DFT results

Task: estimate the r²SCAN result for an O atom (bonded to 2 In and 1 Ga; 2.87 Å from the defect) at an O vacancy holding one H (charge -1; as H on metal; the missing O was bonded to 3 In and 1 Zn; nearest metals Zn at 1.6 Å, In at 1.9 Å, In at 2.4 Å, In at 2.4 Å and Ga at 3.5 Å) in InGaZnO$_4$ in the amorphous state (remark: not checked against measurements; a learned potential made the glass; metals trap two of the electrons, and in HSE06 such forms are almost never as stable as charge +1; without the cell's charged background, about 0.2 eV higher per unit of positive charge; with the core hole its sign may differ).
Answer: initial-state contribution to the O 1s binding energy shift from the average over O atoms in the defect-free film -0.35 eV and initial-state ΔBE(O 1s) vs. the same atom without the defect 0.03 eV